## triclinic TcLiNa3O5 (P-1)
DFT (r2SCAN) results
energy of formation: -1.83 eV/atom

## LiCu2AsSe4 (I-42m)
DFT (r2SCAN) results
band centre from the valence band top (filled shells, Se 4p): -3.44 eV

## C15 LaPt2 (Fd-3m)
DFT (r2SCAN) results
nearest neighbours (Pt–Pt): 2.77 Å
nearest neighbours (La–Pt): 3.24 Å

## monoclinic PuP2IO8 (C2/m)
r2SCAN+U results
sizes of spin moments (with spin-orbit coupling, Pu): 3.40 μB
sizes of spin moments (with spin-orbit coupling, I): 0.13 μB